{"compound": "orthorhombic intermetallic Rh6NiPt", "space_group": "Cmmm, No. 65", "method": "HSEsol", "remark": "doubtful: a missing or small moment may come from starting with too little spin, or none", "formation energy referenced to the I4/mmm phases of Rh3Ni and Rh3Pt [meV/atom]": -12.79}